thermal ALD of Cu on Cu(111) from [Cu(iPr-amd)]2, then NH3, then H2, doses: 10 Pa for 2 s then 100 Pa for 10 s then 100 Pa for 10 s, with 5 s purges, iPr-amd: N,N'-diisopropylacetamidinate by a mean-field microkinetic model on optB88-vdW//rev-vdW-DF2 (worse than guessing on published processes) (remark: this model missed its lab check; the precursor already loosens a ligand as it lands; the model has no sink for the precursor's carbon, so any that stays limits growth; unlimited, CVD-like growth from an endless supply of gas, with solid C favoured) → net growth per cycle of copper at a deposition temperature of 400 °C 55000 atoms/nm²